Calculated properties

r2SCAN+SOC run on AgInSnS4 in I-4, No. 82 finished: ΔEf = -0.5 eV per atom
SCAN+rVV10 run on AlB2N3 in Cm, -1% uniaxial strain along [100] finished: volume per atom = 8 Å³/atom
PBEsol run on Mg3Rh2Cu in Cmmm, No. 65 (remark: without LO-TO splitting) finished: highest Γ-point phonon frequency = 339 cm⁻¹
HSE06 run on CuAgHgGeS3Te in P1, No. 1 finished: E_mix (ref. Ag2HgGeS3Te and Cu2HgGeS3Te, both Cm) = 2.003 meV atom⁻¹
r2SCAN run on Hf2TiZr6Ag3 in Cmmm, -1.5% biaxial strain in the (001) plane finished: density of states within about 0.4 eV of the Fermi energy = 0.826 states/eV per atom, total energy per atom referenced to zero strain = 3.395 meV atom⁻¹, average in-plane normal stress (+ tensile, − compressive) = -1.828 GPa
r2SCAN run on Al2BP3 in I-4m2, No. 119, +6.75% shear strain between [001] and [110] finished: total energy per atom referenced to zero strain = 19.38 meV atom⁻¹, τ_shear = 5.294 GPa
optB86b-vdW run on Na2LiN9 in C2/m, No. 12 finished: volume per atom = 13 Å³/atom
HSE06 run on Hg2PdCu3 in P-3m1, No. 164 finished: computed electronic band gap = 0.0 eV